Simulation summary

Formula, System, Method, Remark, Result
a-InGaZnO4 (cooling rate 270 K/ps), "O atom (of a hydroxyl; neighbours Ga at 1.83 Å (which has 4 O); H at 0.969 Å; 0.97 Å from the defect) at interstitial H (charge -1; as a hydroxyl; nearest metals Ga at 2.3 Å, Ga at 2.8 Å, In at 3.3 Å, In at 3.3 Å and In at 3.6 Å)", r2SCAN, "such values missed their lab check; a learned potential made the glass; metals trap two of the electrons, and in HSE06 such forms are almost never as stable as charge +1", ¹⁷O quadrupolar coupling constant C_Q -7.06 MHz; asymmetry parameter of the nuclear quadrupole interaction 0.87
amorphous In-Ga-Zn-O (In:Ga:Zn = 2:1:2), "O atom (bonded to 1 In, 1 Ga and 2 Zn; 3.66 Å from the defect) at interstitial H (charge -1; as H on metal; nearest metals Ga at 1.6 Å, Ga at 2.1 Å, Zn at 2.9 Å, Ga at 3.2 Å and Ga at 3.2 Å)", r2SCAN, such values missed their lab check; a learned potential made the glass; usually not the lowest form at this charge, ¹⁷O quadrupolar coupling constant C_Q 3.93 MHz; asymmetry parameter of the nuclear quadrupole interaction 0.38
amorphous Ga-Zn-O with Ga:Zn = 1:2, "O atom (bonded to 1 Ga and 3 Zn; 2.92 Å from the defect) at interstitial H (charge -1; as H on metal; nearest metals Zn at 1.6 Å, Zn at 1.6 Å, Zn at 2.6 Å, Zn at 2.8 Å and Zn at 3.5 Å)", LAK on r2SCAN geometries, "such values missed their lab check; a learned potential made the glass; usually not the lowest form at this charge; includes a lasting rearrangement of the glass; the sign means little, as η is near 1", ¹⁷O quadrupolar coupling constant C_Q -2.57 MHz
amorphous In-Zn-O with In:Zn = 1:1, "O atom (bonded to 2 In and 2 Zn; 2.79 Å from the defect) at interstitial H (charge +1; as a hydroxyl; nearest metals Zn at 2.3 Å, Zn at 2.5 Å, In at 2.7 Å, Zn at 2.7 Å and In at 2.9 Å)", LAK on r2SCAN geometries, such values missed their lab check; a learned potential made the glass; includes a lasting rearrangement of the glass, ¹⁷O quadrupolar coupling constant C_Q 2.78 MHz
amorphous In-Ga-Zn oxide (In:Ga:Zn = 4:2:3), "O atom (bonded to 1 In, 1 Ga and 1 Zn; 2.92 Å from the defect) at interstitial H (charge +1; as a hydroxyl; nearest metals Zn at 2.3 Å, Zn at 2.4 Å, In at 2.7 Å, In at 2.8 Å and Ga at 2.9 Å)", HSE06 on r2SCAN geometries, such values missed their lab check; a learned potential made the glass; the structure isn't a minimum in HSE06; includes a lasting rearrangement of the glass, ¹⁷O quadrupolar coupling constant C_Q 5.55 MHz
amorphous In-Zn oxide (In:Zn = 5:1), "O atom (bonded to 4 In at 2.16 to 2.29 Å), defect-free, quenched sample 2", LAK on r2SCAN geometries, "such values missed their lab check; a learned potential made the glass; the sign means little, as η is near 1", ¹⁷O quadrupolar coupling constant C_Q -1.31 MHz
amorphous In-Ga-Zn-O (In:Ga:Zn = 2:1:1), "O atom (bonded to 1 In, 1 Ga and 2 Zn at 1.83 to 2.22 Å), defect-free, melt-quenched sample 7", r2SCAN, such values missed their lab check; a learned potential made the glass, ¹⁷O quadrupolar coupling constant C_Q 2.05 MHz; asymmetry parameter of the nuclear quadrupole interaction 0.48
amorphous In-Ga-O with In:Ga = 1:1, "O atom (bonded to 3 In and 1 Ga; 3.07 Å from the defect) at an O vacancy holding two H (charge +2; as one H on metal and a hydroxyl; the missing O was bonded to 1 In and 2 Ga; nearest metals Ga at 1.8 Å, Ga at 1.9 Å, In at 2.4 Å, Ga at 3.4 Å and In at 3.8 Å)", LAK on r2SCAN geometries, "such values missed their lab check; a learned potential made the glass; the sign means little, as η is near 1", ¹⁷O quadrupolar coupling constant C_Q 2.12 MHz
amorphous In-Ga-Zn-O (In:Ga:Zn = 2:2:1), "O atom (bonded to 3 Ga at 1.84 to 1.98 Å), defect-free, melt-quenched sample 7", r2SCAN with semicore states, such values missed their lab check; a learned potential made the glass, ¹⁷O quadrupolar coupling constant C_Q 4.76 MHz
amorphous In-Ga-Zn oxide (In:Ga:Zn = 1:3:6), "O atom (bonded to 1 Ga and 3 Zn; 2.78 Å from the defect) at interstitial H (charge -1; as a hydroxyl; nearest metals Zn at 2.5 Å, Zn at 2.5 Å, Zn at 2.6 Å, Zn at 2.8 Å and Zn at 3.0 Å)", LAK on r2SCAN geometries, "such values missed their lab check; a learned potential made the glass; it may ionize in a larger cell; metals trap two of the electrons, and in HSE06 such forms are almost never as stable as charge +1; the sign means little, as η is near 1", ¹⁷O quadrupolar coupling constant C_Q 2.57 MHz
amorphous In-Zn oxide (In:Zn = 2:1), "O atom (bonded to 3 In and 1 Zn; 3.89 Å from the defect) at interstitial H (charge -1; as H on metal; nearest metals Zn at 1.7 Å, In at 2.0 Å, Zn at 2.7 Å, In at 2.8 Å and In at 3.2 Å)", HSE06 on r2SCAN geometries, such values missed their lab check; a learned potential made the glass; usually not the lowest form at this charge, ¹⁷O quadrupolar coupling constant C_Q 3.39 MHz
amorphous In-Ga-Zn-O (In:Ga:Zn = 1:1:2), "O atom (of a hydroxyl; neighbours In at 2.17 Å (which has 5 O), Zn at 2.26 Å (6 O), In at 2.27 Å (5 O); H at 0.971 Å; 0.97 Å from the defect) at interstitial H (charge +1; as a hydroxyl; nearest metals In at 2.5 Å, In at 2.6 Å, Zn at 2.7 Å, In at 2.8 Å and Zn at 2.8 Å)", r2SCAN, such values missed their lab check; a learned potential made the glass, ¹⁷O quadrupolar coupling constant C_Q -6.44 MHz; asymmetry parameter of the nuclear quadrupole interaction 0.23